crystal & system & method & remark & average distance between the defect C atom and 2 neighboring C atoms [Å] & net integrated spin magnetization [μ_B] \\
\hline
diamond (C) & complex of substitutional Ge and a C self-interstitial, charge -2, Cs symmetry & DFT-r2SCAN & the defect has a further local mode, which wasn't calculated & 1.348 & 0 \\